the gas-phase ligand exchange Ti(CH3)Cl3 + SiH2Cl2 → TiCl4 + SiH2ClCH3 was studied in ωB97X-D3(BJ), where its Ti-Cl distance (new bond in the first product) equals 2.16 Å, its Ti-Cl Mayer bond order (new bond in the first product) equals 1.20, its Hirshfeld charge on the Ti in the first product equals 0.42 e, its Si-C distance (new bond in the second product) equals 1.86 Å, its Si-C Mayer bond order (new bond in the second product) equals 1.13 and its Hirshfeld charge on the Si in the second product equals 0.35 e.
Within optB88-vdW//rev-vdW-DF2, the decomposition of chemisorbed or physisorbed CH3C(CH)O to surface-bound CH3CCH and O on Al/Rh-terminated RhAl(110) (remark: the same calculation in rev-vdW-DF2 missed its lab check) is found to have an activation barrier from the adsorbed reactant of 0.81 eV.
Within scalar-relativistic Hartree-Fock, an isolated pair of neutral Ar and K atoms (lowest electronic state found, relative to the separate atoms) (remark: not checked against measurements) is found to have an interaction energy (1 Å apart) of 100.4 eV, an interaction energy (1.1 Å apart) of 71.75 eV, an interaction energy (1.2 Å apart) of 53.22 eV, an interaction energy (1.3 Å apart) of 40.61 eV, an interaction energy (1.4 Å apart) of 30.59 eV and an interaction energy (1.5 Å apart) of 22.66 eV.
The band of the Ge-H stretch of GeH2 bonded to two Si (the lower in wavenumber of 2 such; one mode per cell) at the reacting site before the step Cl* + H* → HCl(g) (with one atom from each of two neighbouring top atoms that aren't dimerised (SiH-Cl and GeH-H); each site atom also has an outer H) on otherwise H-terminated Si(001)-2×1 (in-plane cell area of 2.4 nm²) was studied in r2SCAN+rVV10, where its mean length of the stretching bonds equals 1.539 Å and its Cartesian force constant between the bond's two atoms (along the bond) equals 14.8 eV/Å².
A Zn atom (bonded to 4 O and 1 H; to 5 O without the defect; 2.03 Å from the defect) at an O vacancy holding two H (charge 0; as two H on metals; the missing O was bonded to 2 In and 1 Zn; nearest metals In at 2.0 Å, Zn at 2.3 Å, In at 2.4 Å, Ga at 2.8 Å and Ga at 3.4 Å) in amorphous In-Ga-Zn oxide (In:Ga:Zn = 3:2:1) was studied in r²SCAN (remark: such values missed their lab check; a learned potential made the glass), where its quadrupole coupling C_Q of ⁶⁷Zn equals 23.6 MHz and its field-gradient asymmetry η equals 0.76.
Within ωB97X-D3(BJ), the transition state for the gas-phase ligand-exchange reaction SiCl4 + AlH(CH3)2 → SiHCl3 + Al(CH3)2Cl (S = 0 pathway, step 1 of 2) is found to have a Al-Cl distance (bond that the reaction forms) of 2.49 Å and a Al-Cl Mayer bond order (bond that the reaction forms) of 0.34.
Within PBEsol ΔSCF on r2SCAN+rVV10 geometries, a C atom (in C4F5; bonded to F and 2 C) of reacted hexafluorobutadiene (split into C5H3F5 (with CH3 from the slab, with no bond to the surface) and F (on Si)) on amorphous SiO2 with 4.1 Si-CH3 per nm² (coverage 0.69 per nm²) (remark: its lab check passed, but had no case like this; one small patch, and a learned potential made the glass; other products may be lower) is found to have a core-level C 1s binding energy (from the vacuum level of the adsorbate-free surface, calibrated to one measured line) of 293.58 eV.
the anation of aqueous [RuF3(H2O)3] by F⁻ to give [RuF4(H2O)2]⁻ and H2O was studied in ωB97M-V/SMD//B3LYP-D4 with no outer waters (remark: this method missed its lab check; the method's mean absolute error on like measurements is 8.1 log units), where its log10 of the binding constant at 25 °C equals 12.6 and its standard Gibbs energy of reaction at 25 °C equals -72.0 kJ/mol.
The reaction [C4H9S]* + Ta(NMe2)5 → NMe2* + [C4H9S]Ta(NMe2)4 (Ta(NMe2)5 = pentakis(dimethylamido)tantalum) at a full inhibitor layer of butanethiol (bound by BuSH → C4H9S* + ½ H2; 5.7 per nm²), less one molecule per cell, on clean (0001) surface of ruthenium (A = 1.57 nm² per cell) was studied in optB88-vdW//r2SCAN+rVV10 (remark: not checked against measurements; a structure isn't fully relaxed; an inhibitor lifts off the surface, over an unknown barrier; from a constrained structure, not a true saddle), where its transition-state energy (relative to the separated reactants) equals 5.18 eV and its activation barrier (from the adsorbed state) equals 6.15 eV.
Within PBE0-D3(BJ)//ωB97X-D3(BJ), the gas-phase dissociation Mo(O)Me → MoO + CH3 (remark: not checked against measurements) is found to have a bond dissociation energy at 0 K of 2.80 eV.
Within CCSD(T)//ωB97X-D3(BJ), the fragmentation of an isolated Sn(OH)3 molecule into Sn(OH)2⁻ and OH upon electron attachment (remark: not checked against measurements) is found to have a thermochemical threshold energy at 0 K of 1.25 eV.
Within HSE06 at r2SCAN's lattice, a nearest-neighbor C_Al–Va_Al pair in alpha-Al2O3 (charge -2, C3 symmetry, local vibrational mode: the highest of 2, 2-fold degenerate) (remark: its lab check passed, but had no case like this) is found to have a harmonic wavenumber of 1516 cm-1.
One Xe atom in amorphous sp²-bonded BN was studied in rev-vdW-DF2 on r2SCAN+rVV10 geometries (remark: not checked against measurements; the glass is a bond-switching model), where its barrier to permeation (highest point of the easiest path through the glass, relative to the free gas, median over 5 cells) equals 4.63 eV and its barrier to diffusion (highest point of the easiest path through the glass, relative to the lowest site, median over 5 cells) equals 4.74 eV.
Within LAK + Landauer transport, the rock-salt ZrN(001) / bcc W(110) junction (layers listed bottom to top, 4:6 commensurate supercell, up to 1.8% strain, close-packed directions misaligned by 11° between successive crystals) (remark: the same calculation in r2SCAN missed its lab check on sharp joins of pure metals; an idealized interface) is found to have a specific resistance of 3.99 fΩ m², a mean electron reflection probability (incident from the lower ZrN) of 81.7 %, a mean electron reflection probability (incident from the upper W) of 72.8 % and a Landauer conductance per area of 0.1935 ×10¹⁵ S/m².
Within r2SCAN+rVV10//rev-vdW-DF2, AlH2Cl adsorbed on NiAl(110) exposing both Al and Ni atoms (remark: the same calculation in rev-vdW-DF2 missed its lab check on binding energies) is found to have a harmonic free energy of adsorption at 10 Pa (200 °C) of -1.10 eV, a harmonic free energy of adsorption at 10 Pa (300 °C) of -0.84 eV and a harmonic free energy of adsorption at 10 Pa (400 °C) of -0.59 eV.
A C atom (in C10H9ClHf; bonded to 2 C and Hf, and to 2 W of the surface) of reacted HfCp2Cl2 (split into C10H9ClHf (on W), H (on W) and Cl (on W)) on bare W(110) (coverage 0.88 per nm²) was studied in r2SCAN ΔSCF on r2SCAN+rVV10 geometries (remark: not checked against measurements; other products may be lower), where its core-level C 1s binding-energy shift (relative to C bonded to H, 2 C and Hf in gaseous HfCp2Cl2, after adding the adsorbate-free surface's work function) equals -1.25 eV, its initial-state part of the C 1s shift (relative to C bonded to H, 2 C and Hf in gaseous HfCp2Cl2, after adding the adsorbate-free surface's work function) equals 1.59 eV and its final-state (screening) part of the C 1s shift (relative to C bonded to H, 2 C and Hf in gaseous HfCp2Cl2, after adding the adsorbate-free surface's work function) equals -2.84 eV.
an additional H atom in a-Ti37Al27C36 (not ZPE-corrected, mean across cells) was studied in r²SCAN (remark: not checked against measurements; a learned potential made the glass), where its solution energy at the most stable site (per atom, from H2 gas) equals -0.48 eV.
Within rev-vdW-DF2 on r2SCAN+rVV10 geometries, the reaction Si-O + H2 → Si-H + H-O of one molecule with one Si-O bond in borophosphosilicate glass with three B and two P to 14 Si (modelled as Si28B6P4O75) (at one 1.62 Å bond picked as typical, with the attacked Si bonded to 4 O, and the leaving O to 2 Si at an angle of 143° to the bond) (remark: the same calculation in r2SCAN+rVV10 missed its lab check on reaction energies; the glass is a bond-switching model) is found to have a reaction energy (from the free gas and the empty glass, negative if favourable) of 1.18 eV.
Within r2SCAN+rVV10, the ligand transfer F* + Sn(acac)2 → acac* + SnF(acac), which hands acac to a top In atom (originally bonded to 6 F) on (01-12) InF3 (surface area of 1.17 nm² per cell) (remark: not checked against measurements; crowded by its periodic images) is found to have an adsorption energy before reaction (negative if bound) of -1.84 eV.
Within r2SCAN+rVV10, the reaction Cu* + NH3(g) → Cu(NH3)* at a top Cu atom (originally bonded to 4 Cl) on (001) CuCl2 (surface area of 1.67 nm² per cell) (remark: not checked against measurements; a lower magnetic state may exist) is found to have a reaction energy of the ligand's uptake of -0.19 eV.
An In atom (bonded to 4 O and 1 H; to 5 O without the defect; 1.84 Å from the defect) at interstitial H (charge -1; as H on metal; nearest metals Ga at 1.8 Å, In at 1.8 Å, Zn at 2.5 Å, In at 2.8 Å and Ga at 2.8 Å) in non-crystalline In–Ga–Zn oxide with [In]:[Ga]:[Zn] = 4:2:3 was studied in LAK on r2SCAN geometries (remark: such values missed their lab check, which had only other elements; a learned potential made the glass; usually not the lowest form at this charge), where its quadrupole coupling C_Q of ¹¹⁵In equals 267 MHz.
Ru migration by the vacancy mechanism in Nb2N (P-31m) (on Nb's site, paired with a vacancy of Nb) was studied in r²SCAN (remark: a structure wasn't relaxed in its final electronic state), where its Bader charge of Ru (in the lowest state) equals -0.22 e, its magnetic moment of Ru (in the lowest state) equals 0.0 μB, its relaxation volume (in the lowest state) equals -7.2 Å³ and its shortest Ru-N distance (in the lowest state) equals 2.08 Å.
initially bare Al(110), after adsorbing 26.7 F per nm² (0.90 nm² cell) was studied in RPBE//r2SCAN+rVV10 (remark: a rebuilt layer, which a real surface needn't reach; r2SCAN+rVV10 missed its lab check on level shifts), where its work function equals 3.15 eV and its change in work function from the unmodified surface equals -0.87 eV.
An In atom (neighbours O at 2.07, 2.16, 2.20, 2.24, 2.24 and 2.49 Å; nearest metal Zn at 2.89 Å; 3.56 Å from the defect) at interstitial H (charge 0; as H on metal; nearest metals Zn at 1.8 Å, Zn at 1.8 Å, In at 3.6 Å, In at 3.6 Å and Zn at 3.6 Å) in amorphous In-Zn mixed oxide with a molar In-to-Zn ratio of 1:1 was studied in HSE06 on r2SCAN geometries (remark: a learned potential made the glass; this form is never the stable one in HSE06), where its net s spin on the atom (in its PAW sphere) equals -0.001 electrons, its net p spin on the atom (in its PAW sphere) equals -0.001 electrons and its net d spin on the atom (in its PAW sphere) equals 0.000 electrons.